First-principles data

formula; system; theory; remark; result
Pd(acac)2 on the hydroxylated α-Al2O3(0001) surface with 15.3 bridging OH per square nanometre; non-dissociative adsorption, θ = 0.73 nm⁻²; r2SCAN+rVV10; -; "net Bader charge on the adsorbate 0.01 e; vacuum level shift on adsorption 0.18 eV"
atomic O adsorbed on hydroxylated wurtzite ZnO(10-10), with 3.0 terminal OH, 3.0 bridging OH and 3.0 H2O per nm²; coverage 0.75 per nm²; r2SCAN+rVV10; "at best metastable, as a reacted form is lower in r2SCAN+rVV10; a bond of the surface opens"; "net Bader charge on the adsorbate -0.73 e; vacuum level shift on adsorption 0.11 eV; magnitude of the adsorbate's Hirshfeld spin moment 0.00 μB"
CH3CH2CH2CH* on Mo(110); -; rev-vdW-DF2; -; "net Bader charge on the adsorbate -0.78 e; work function change on adsorption (one adsorbate per 1.12 nm²) -0.62 eV; highest harmonic wavenumber of the adsorbate 3015 cm-1"
COH(ads) on CoAl(110) with Al/Co termination; -; rev-vdW-DF2; -; "net Bader charge on the adsorbate -0.65 e; work function change on adsorption (one adsorbate per 0.91 nm²) -0.32 eV; highest harmonic wavenumber of the adsorbate 3518 cm-1"
N2/C54-TiSi2(001) adsorption system with a bare substrate; non-dissociative adsorption, θ = 0.64 nm⁻²; r2SCAN+rVV10; "the thin slab distorts; the surface is metastable, as it has a lower form; a bond of the surface opens"; "net Bader charge on the adsorbate -2.61 e; work function change on adsorption 0.12 eV"
atomic nitrogen on an amorphous SiO2 surface with 4.1 OH groups per nm²; coverage of 0.69 nm⁻²; r2SCAN+rVV10; "one small patch, and a learned potential made the glass; the surface is metastable, as it has a lower form; a bond of the surface opens"; "net Bader charge on the adsorbate -0.69 e; vacuum level shift on adsorption -0.11 eV; magnitude of the adsorbate's Hirshfeld spin moment 0.64 μB"
Ru(PF3)4 on O-precovered Ru(0001) (7.5 O/nm²); surface cell area 1.59 nm²; rev-vdW-DF2; an adsorbed state may be short-lived; "net Bader charge on the adsorbate -0.14 e; work function change on adsorption -0.23 eV; highest harmonic wavenumber of the adsorbate 880 cm-1"
cyclo[C(CHCH2)CHCHCHCH] adsorbed on Al/Ir-terminated IrAl(110); -; rev-vdW-DF2; -; "net Bader charge on the adsorbate -0.69 e; work function change on adsorption (one adsorbate per 1.02 nm²) -0.94 eV; highest harmonic wavenumber of the adsorbate 3084 cm-1"
Ir(cyclo[CCHCHCHCH])(CH2CHCHCH2) adsorbed on Ir(211); -; rev-vdW-DF2; -; "net Bader charge on the adsorbate -0.28 e; work function change on adsorption (one adsorbate per 1.82 nm²) -0.83 eV; highest harmonic wavenumber of the adsorbate 3106 cm-1"
N2 on NH2/NH-covered amorphous Si3N4 (4.3 and 4.3 per nm², respectively); non-dissociative adsorption, θ = 0.86 nm⁻²; r2SCAN+rVV10; "one small patch, and a learned potential made the glass; the surface is metastable, as it has a lower form"; "net Bader charge on the adsorbate -0.01 e; vacuum level shift on adsorption 0.00 eV"
SiH3(OH) on clean Cu(111); non-dissociative adsorption, θ = 1.14 nm⁻²; r2SCAN+rVV10; at best metastable, as a reacted form is lower in r2SCAN+rVV10; "net Bader charge on the adsorbate -0.04 e; work function change on adsorption 0.04 eV"
CH3 adsorbed on Rh(111) precovered with 1.9 acac per nm²; 1.57 nm² cell, acac: acetylacetonate; rev-vdW-DF2; -; "net Bader charge on the adsorbate -0.12 e; work function change on adsorption -0.02 eV; highest harmonic wavenumber of the adsorbate 3022 cm-1"
MgCp2 adsorbed on Si(100)-(2×1), with one H on each dimer atom; coverage 0.85 per nm², intact; r2SCAN+rVV10; -; "net Bader charge on the adsorbate 0.00 e; vacuum level shift on adsorption -0.14 eV"
Hf(OEt)4 adsorbed on bare Co(0001); non-dissociative adsorption, θ = 0.68 nm⁻²; r2SCAN+rVV10; -; "net Bader charge on the adsorbate -0.18 e; work function change on adsorption -0.99 eV; magnitude of the adsorbate's Hirshfeld spin moment 0.13 μB"
OH adsorbed on hydroxylated monoclinic HfO2(-111), with 2.3 terminal OH, 2.3 bridging OH and 2.3 H2O per nm²; non-dissociative adsorption, θ = 0.76 nm⁻²; r2SCAN+rVV10; -; "net Bader charge on the adsorbate -0.40 e; vacuum level shift on adsorption 0.03 eV; magnitude of the adsorbate's Hirshfeld spin moment 0.43 μB"
CH2OH(ads) on hex. MoSi2(10-11) (Si-term.); -; rev-vdW-DF2; the surface itself rearranges; "net Bader charge on the adsorbate -0.65 e; work function change on adsorption (one adsorbate per 1.07 nm²) -0.49 eV; highest harmonic wavenumber of the adsorbate 3252 cm-1"
adsorbed CO2 on clean MgO(100); non-dissociative adsorption, θ = 0.71 nm⁻²; r2SCAN+rVV10; -; "net Bader charge on the adsorbate -0.42 e; vacuum level shift on adsorption 0.79 eV"
CF2 on the bare CoSi2(111) surface, terminated by a complete Si-Co-Si trilayer; non-dissociative adsorption, θ = 0.91 nm⁻²; r2SCAN+rVV10; at best metastable, as a reacted form is lower in r2SCAN+rVV10; "net Bader charge on the adsorbate -0.82 e; work function change on adsorption 0.10 eV"
Al(C2H5)Cl(ads) on Al3Sc(111) with Al/Sc termination; -; rev-vdW-DF2; -; "net Bader charge on the adsorbate -0.35 e; work function change on adsorption (one adsorbate per 1.16 nm²) -0.02 eV; highest harmonic wavenumber of the adsorbate 2977 cm-1"